First-principles data

Within r2SCAN, Cu9CaGe4 in I4/mcm is found to have a field gradient Vzz (Ca) of -0.43 ×10²¹ V/m², a field gradient's asymmetry (Ca) of 0.00, a quadrupole coupling size (Ca) of 0.421 MHz, a highest NQR line (Ca) of 0.090 MHz, a field gradient Vzz (Ge) of -6.18 ×10²¹ V/m² and a field gradient's asymmetry (Ge) of 0.89.

Mg3Ag4Ga4 in C2/m was studied in r2SCAN, where its states at the Fermi level per eV per atom of its element (Ag 4d) equals 0.061, its states at the Fermi level per eV per atom of its element (Ga 4s) equals 0.071 and its states at the Fermi level per eV per atom of its element (Ga 4p) equals 0.50.

Within r2SCAN, In6Zr5 in Immm is found to have a mean Bader basin volume (Zr) of 18.6 Å³ and a mean Bader basin volume (In) of 26.3 Å³.

SnIn2PdBa in I4mm was studied in r2SCAN, where its electrons per atom (filled shells, Ba 5p) equals 6.0, its band centre from the Fermi level (filled shells, Ba 5p) equals -13.72 eV, its electrons per atom (filled shells, Pd 4d) equals 9.4, its band centre from the Fermi level (filled shells, Pd 4d) equals -3.01 eV, its electrons per atom (filled shells, In 5s) equals 1.3 and its band centre from the Fermi level (filled shells, In 5s) equals -5.28 eV.